DFT results

Task: estimate the transition-state theory on r2SCAN+rVV10 result for tricarbonyl(trimethylenemethane)ruthenium adsorbed on Cl-covered α-cristobalite SiO₂(101) (Cl coverage 4.9 nm⁻²) (A = 1.63 nm², P = 10 Pa) (remark: not checked against measurements).
Answer: base-10 logarithm of the equilibrium fractional coverage of the intact adsorbate at 250 °C, without reactions -9.5